crystal, system, functional, remark, ¹⁸⁹Os isotropic hyperfine coupling constant [MHz]
wurtzite aluminium nitride, "Os_Al defect, charge +3, spin 1, about C3v symmetry, nucleus: Os with 4 N at 1.86 to 1.90 Å, part of the defect and with the most spin", HSE06 hybrid DFT, "transition-metal guests' couplings missed their lab check; much of the isotropic part may be the PAW potential's error; the PAW potential made test molecules' isotropic parts too large; the orbital term is left out, and may be large; the isotropic part lacks core polarization; in a test radical the isotropic part was over 25% off the all-electron value", -244